compound, method, result
Ge/Si0.90625Sn0.09375 on Si(001), HSE06 + SOC, conduction band offset (Si₀.₉₀₆₂₅Sn₀.₀₉₃₇₅ relative to Ge) -0.429 eV; calculated energy gap of Ge 0.455 eV; calculated energy gap of Si₀.₉₀₆₂₅Sn₀.₀₉₃₇₅ 0.693 eV
cubic SrN₂O₆(110) covered by α-SrTa₂O₆(001), r2SCAN+rVV10, work of interfacial separation 0.77 J m-2; closest atomic contact across the interface 2.25 Å; interface dipole potential step ΔV -0.85 eV